Computed values

Compound & Space group & System & Method & Remark & Result \\
\hline
AlBN2(11-20) surface & No. 156 & film thickness 7.1 Å & r²SCAN & - & electron affinity 2.23 eV \\
ordered In0.5Al0.5N & No. 156 & neutral point defect Cu_i, vs. pure elements, 36 atoms/cell & PBEsol & doubtful: it includes the strain energy of another functional's geometry & defect formation energy 3.65 eV \\
Au2O & Pn-3m & - & PBEsol0 & - & calculated widest DOS gap near the Fermi level EF 1.833 eV; calculated highest occupied to lowest unoccupied eigenvalue gap 1.833 eV \\
tungsten mononitride & - & (11-20)-oriented slab, approximately 7 Å thick, with Cr on the outermost W sites & PBE & - & D(E) averaged from about 0.2 eV below to about 0.2 eV above EF 0.386 states/eV per atom; spin polarization around the Fermi energy 58.96 %; maximum local spin moment 2.281 μB \\
Cd4HgZn3Te8 & No. 5 & - & PET-OMat-S (machine-learned potential) & - & polycrystalline transverse sound velocity 1.679 km/s; θD from elastic constants 173.1 K \\
ordered Ga0.5Al1.5O3 & No. 148 & point defect Ge_Ga, 1 in every 4 substituted & PBE+D3 & - & cell spin magnetic moment 0.929 μB; maximum local spin moment 0.289 μB \\
ordered Mg0.5Zn0.5Se(11-20) surface & No. 156 & film thickness 8.3 Å & GLLB-SC & - & calculated Eg^dir 4.161 eV \\
Ga6TeSe5 & - & 2D sheet & PBEsol & doubtful & valence band maximum below the vacuum level 5.69 eV \\